When SbBr4Cl (space group Cmcm) is calculated with HSE06, the calculated Eg is 1.60 eV.

We ran r2SCAN on Zr₂Mn₃P (space group P6₃/mmc) and found that its atomic volume is 15.4 Å^3/atom.

We ran r2SCAN+U on Li5Fe2O7 (space group P-1) and found that its density is 3.68 g/cm^3 and its energy relative to the most stable decomposition products is 7 meV/atom.

We ran r2SCAN on BaPd3Pb2 (space group P6/mmm) (no spin) and found that its density is 10.02 g/cm^3, its crystal binding energy relative to isolated atoms is 3.79 eV atom⁻¹ and its DOS at the Fermi level is 0.49 per eV per atom.